First-principles data

Calculations on InNbS2 (P-6m2, hexagonal) with DFT-r2SCAN yield an elastic constant (C11) of 139 GPa, an elastic constant (C12) of 47.1 GPa, an elastic constant (C13) of 5.4 GPa, an elastic constant (C33) of 123 GPa and an elastic constant (C44) of 16.1 GPa.